We ran PET-MAD-S 1.6 (machine-learned potential) on CaHe2TiF6 (Fm-3m, #225) and found that its bulk modulus is 56 GPa. When SnPtS (Pca2_1, #29) is calculated with PET-MAD-S 1.6 (machine-learned potential), the atomic volume is 19.5 Å³ per atom. When GaPdCoTi (I-4m2, #119) (pressurized to 4 GPa) is calculated with r2SCAN meta-GGA, the lowest optical-branch frequency at the BZ center (negative for an imaginary mode) is 138.2 cm⁻¹. When ordered In0.4Ga0.2Al0.4As (I-4m2, #119) (fixed In2GaAl2P5 cell) is calculated with GGA-PBEsol, the lowest optical-branch frequency at the BZ center (negative for an imaginary mode) is 35.32 cm⁻¹. When AuCa2O2Br (R-3m, #166) (under biaxial strain of -1.5% in the (0001) plane) is calculated with SevenNet-0 (machine-learned potential), the energy difference ΔE with respect to the unstrained lattice is 3.219 meV per atom and the ⟨σ_∥⟩ (tension positive) is -1.689 GPa. When Al5Ge3 (P1, #1) (fixed Si5Ge3 cell) is calculated with MACE-MPA-0 (machine-learned potential), the lowest optical-branch frequency at the BZ center (negative for an imaginary mode) is 18.26 cm⁻¹. When V4CrMn (P4/mmm) is calculated with PET-OMat-S (machine-learned potential), the lowest optical-branch frequency at the BZ center (negative for an imaginary mode) is 96.32 cm⁻¹. We ran r2SCAN meta-GGA on AuPtY2 (Amm2, #38) and found that its electron-phonon resistivity at 300 K is 19.8 μΩ·cm. When Zr4O2SbS (P-6m2) is calculated with GGA-PBEsol, the enthalpy of formation is -1.77 eV per atom. We ran r2SCAN meta-GGA on LaCoNiP2 (I-4m2) (+2% biaxial strain in the (001) plane) (remark: without LO-TO splitting) and found that its highest Γ-point phonon frequency is 343 cm⁻¹. When BaRbSbCl6 (P312, #149) is calculated with GGA-PBEsol, the θ_D^el is 121.8 K. When SnPb2Se2Te (P-3m1, #164) (under biaxial strain of +4.5% in the (10-10) plane) is calculated with r2SCAN meta-GGA, the atomic volume is 31.9 Å³ per atom. When ordered Zr0.25Ti0.75Zn (P4mm, #99) is calculated with PET-MAD-S 1.6 (machine-learned potential) (remark: without LO-TO splitting), the highest Γ-point phonon frequency is 249 cm⁻¹. We ran PET-OMAD-S (machine-learned potential) on Ga3AgAs2Te2 (P-4m2, #115) (remark: without LO-TO splitting) and found that its highest Γ-point phonon frequency is 248 cm⁻¹. We ran r2SCANh on BiAuOSe (P4/nmm, #129) (fixed AgBiOSe cell) and found that its calculated band gap E_g is 0.66 eV. When Bi3Ga3Cd3SeS2 (Cm, #8) is calculated with HSE06 hybrid DFT, the calculated band gap E_g is 0.00 eV. When ZrPd5As (P4/mmm) is calculated with OFR2, the enthalpy of formation is -0.65 eV per atom. We ran MS0 on RhBaCl6 (R-3m, #166) and found that its atomic volume is 25.8 Å³ per atom. We ran r2SCAN meta-GGA on ScCl3 (scandium chloride) (R-3, #148) (remark: doubtful: it includes the strain energy of another functional's geometry) and found that its enthalpy of formation is -2.43 eV per atom. As measured, it has a formation enthalpy of -925.1 kJ/mol (298 K). We ran MACE-MPA-0 (machine-learned potential) on Y2PtNi (P4/mmm) (remark: without LO-TO splitting) and found that its highest Γ-point phonon frequency is 160 cm⁻¹. We ran GFN1-xTB (tight binding) on Ga6P2As3Sb (P-4m2) (+1% biaxial strain in the (001) plane) and found that its lowest optical-branch frequency at the BZ center (negative for an imaginary mode) is 32.71 cm⁻¹. When Pb2Ge3C (Cm) (at 6 GPa) is calculated with GGA-PBEsol, the DOS within ~0.2 eV of E_F is 0.124 states/eV per atom. We ran r2SCAN meta-GGA on TiSiO4 (F-43m) and found that its electron effective mass m* is 3.84 m_0. We ran HSE06 hybrid DFT on TaTiWMo (F-43m) and found that its calculated band gap E_g is 0.00 eV. We ran MS-PBEl on BiZn3I3 (Pm, #6) and found that its hole effective mass (harmonic mean over directions) is 0.110 m_0. When CsHO (Cmc21) is calculated with HSE06 hybrid DFT, the calculated band gap E_g is 5.43 eV. When ordered LiMg0.5Cd0.5As (P-4m2, #115) is calculated with DD-r2SCANH, the calculated direct gap E_g,dir is 1.780 eV. When IrMnTe (F-43m, #216) is calculated with GGA-PBEsol, the elastic constant C12 is 128.5 GPa, the elastic constant C44 is 33.78 GPa, the maximum spin magnetic moment on a single atom is 3.739 μ_B, the polycrystalline Poisson's ratio ν (Hill average) is 0.404, the speed of sound (longitudinal, polycrystalline) is 4.101 km s⁻¹ and the transverse elastic wave velocity in the polycrystal is 1.647 km s⁻¹. We ran r2SCAN meta-GGA on Ta2W2Ti (C2/m) and found that its lowest optical-branch frequency at the BZ center (negative for an imaginary mode) is 98.13 cm⁻¹. When Sn2TaZrS8 (C2/m, #12) is calculated with HSE12s+SOC, the DOS within ~0.4 eV of E_F is 0.222 states/eV per atom. When CdNa2Br4 (Cmmm, #65) is calculated with TASK, the electron effective mass m* is 0.60 m_0. When ordered Zn0.5Mg0.5Se0.25Te0.75 (R3m, #160) (-2% strain applied along the [11-20] axis) is calculated with HSE06 hybrid DFT (remark: without LO-TO splitting), the highest Γ-point phonon frequency is 293 cm⁻¹.